DFT results

According to MACE-MPA-0 (machine-learned potential), NiAs-type PtSb in P6$_{3}$/mmc, No. 194 (remark: without LO-TO splitting) has an ω$_{max}$(Γ) of 156 cm^-1.
According to PET-OMAD-S (machine-learned potential), Ge2Si4C in Cm (remark: without LO-TO splitting) has an ω$_{max}$(Γ) of 709 cm^-1.
At the LDA level, Cd$_{2}$Au in I4/mcm, No. 140 (remark: without LO-TO splitting) shows an ω$_{max}$(Γ) of 198 cm^-1.
At the CHGNet 0.3.0 (machine-learned potential) level, NaCl-type LaSe (remark: without LO-TO splitting) shows an ω$_{max}$(Γ) of 125 cm^-1.
At the SevenNet-l3i5 (machine-learned potential) level, a sheet of ReSeTe (on the lattice of WSeTe) (remark: doubtful: it relaxed to a cell whose proportions differ from the given one's by over 8%; without LO-TO splitting) shows an ω$_{max}$(Γ) of 263 cm^-1.
At the PET-OMAD-S (machine-learned potential) level, HfZrO4 in Cmmm (remark: without LO-TO splitting) shows an ω$_{max}$(Γ) of 761 cm^-1.
At the EAM (force field) level, PtPdFe$_{2}$ in C2/m, No. 12 (remark: without LO-TO splitting) shows an ω$_{max}$(Γ) of 250 cm^-1.
According to PBEsol, Mg$_{2}$ZnO$_{3}$ in Immm, No. 71 (remark: without LO-TO splitting) has an ω$_{max}$(Γ) of 488 cm^-1.
At the LDA level, GaAl$_{2}$ in P-3m1, No. 164 ((0001) in-plane biaxial strain of -2.4%) (remark: doubtful: the k-mesh, or the interpolation on it, may be too coarse; without LO-TO splitting) shows an ω$_{max}$(Γ) of 248 cm^-1.
According to PBE, D03 Fe$_{3}$Ga in Fm-3m, No. 225 (cell parameters taken from Fe$_{3}$Si) (remark: without LO-TO splitting) has an ω$_{max}$(Γ) of 310 cm^-1.
At the SevenNet-l3i5 (machine-learned potential) level, ZnSi$_{2}$O$_{5}$ in Cmcm, No. 63 (remark: without LO-TO splitting) shows an ω$_{max}$(Γ) of 891 cm^-1.
At the optB88-vdW level, CdHgSe$_{2}$ in P3m1, No. 156 (remark: without LO-TO splitting) shows an ω$_{max}$(Γ) of 172 cm^-1.